Simulation summary

r2SCAN+D3(BJ) gives the MgBe$_2$Te$_3$(010) surface (Cc, #9) (12.6 Å film) an EA of 3.03 eV.
r2SCAN+D3(BJ) gives a 2D sheet of O3-CoO$_2$ (2 layers) a density of states within about 0.2 eV of the Fermi energy of 0.640 states/eV per atom, a spin polarisation near the Fermi level of -99.39 % and a largest atomic spin magnetic moment of 0.702 μB.
r2SCAN+rVV10 gives neutral antisite Se on the S sublattice (Se$_{S}$) (site 1 of 2) in Pb$_6$S$_2$SeTe$_3$ (C2, #5) (36-atom cell, from the pure elements) (remark: doubtful: it includes the strain energy of another functional's geometry) a defect formation energy of -0.03 eV.
vdW-DF3-opt1 gives TaPtSe3Te (Cm) a density of states within about 0.4 eV of the Fermi energy of 0.481 states/eV per atom.